Simulation summary

We ran DFT (PBEsol) on HfTiZnCu (P4mm) and found that its atomic volume is 15.7 Å³ per atom.